DFT results

1. Al2LaNi2Sc (P-3m1, no. 164): MACE-MPA-0 (machine-learned potential) enthalpy of formation -0.54 eV atom⁻¹
2. ordered MoTe0.5Se1.5 (C2/m, no. 12): HSE06+D3(BJ) enthalpy of formation -0.64 eV atom⁻¹
3. C2SiTa2W (I4mm, no. 107): MS0 enthalpy of formation 0.02 eV atom⁻¹
4. CoFeSi2Sn2 (C2, no. 5): DFT-HSE06 enthalpy of formation 0.36 eV atom⁻¹
5. HfMo2Si6 (C222, no. 21): vdW-DF-C09 enthalpy of formation -0.51 eV atom⁻¹
6. potassium hexaiodotellurate (K2TeI6) (Fm-3m, no. 225): PET-MAD-S 1.6 (machine-learned potential) enthalpy of formation -1.00 eV atom⁻¹
7. CGe6Sn (Cm, no. 8): DFT-HSE06 enthalpy of formation 0.33 eV atom⁻¹
8. Fe2NiPt (R-3m, no. 166): DFT-r2SCAN enthalpy of formation -0.05 eV atom⁻¹
9. Ca3PbSe4 (Pmmm): AM05 enthalpy of formation -1.63 eV atom⁻¹
10. Ba4SnSiSe8 (Pm): DFT-r2SCAN enthalpy of formation -1.65 eV atom⁻¹
11. C4HfVW2 (I4/mmm, no. 139): TM (remark: doubtful: it includes the strain energy of another functional's geometry) enthalpy of formation -0.31 eV atom⁻¹
12. MgCd2Zn3S6 (Cm): DFT-HSE06 enthalpy of formation -0.99 eV atom⁻¹
13. Ta2Al (P63/mmc): LAK enthalpy of formation -0.18 eV atom⁻¹; vs experiment: Ta2Al (P42/mnm): formation enthalpy = -34.2 kJ/mol (298 K, Knudsen effusion mass spectrometry)
14. N5Nb3RuTa (P3m1, no. 156): DFT-r2SCAN enthalpy of formation -0.85 eV atom⁻¹
15. AlBiClS4Sb (Cm, no. 8): SevenNet-l3i5+D3(BJ) (machine-learned potential) enthalpy of formation -0.80 eV atom⁻¹
16. magnesium thiogallate (MgGa2S4) (P-42m, no. 111): DFT-HSE06 enthalpy of formation -1.03 eV atom⁻¹
17. SrCaMgAsSb (Cmc21): PET-OMat-S (machine-learned potential) enthalpy of formation -1.00 eV atom⁻¹
18. SnZn4Te2Se3 (Cm): PBEsol+D3 (remark: doubtful: it includes the strain energy of another functional's geometry) enthalpy of formation -0.40 eV atom⁻¹
19. magnesium gallate (MgGa2O4) (R3m, no. 160): DFT-r2SCAN enthalpy of formation -2.36 eV atom⁻¹
20. V4GaAlN2 (P-6m2): DFT-r2SCAN enthalpy of formation -0.87 eV atom⁻¹
21. CaPdGa2Si (I4mm): DFT-HSE06 enthalpy of formation -0.66 eV atom⁻¹
22. ordered GaSe0.5S0.5 (R3m, no. 160): PET-OMAD-S (machine-learned potential) enthalpy of formation -0.35 eV atom⁻¹
23. Ir3Pt3V2 (P-6m2, no. 187): r2SCAN+SOC enthalpy of formation -0.45 eV atom⁻¹
24. ordered Ga0.5Al0.5Sb (P2/m, no. 10): SCAN+rVV10 (remark: doubtful: it includes the strain energy of another functional's geometry) enthalpy of formation -0.03 eV atom⁻¹